{"compound": "tin germanide (Sn₄Ge)", "space_group": "Imma", "method": "r2SCAN", "density [g/cm³]": 5.56, "energy above competing phases [meV/atom]": 36, "cohesive energy [eV/atom]": 3.35, "states at Fermi level [per eV per atom]": 0.04}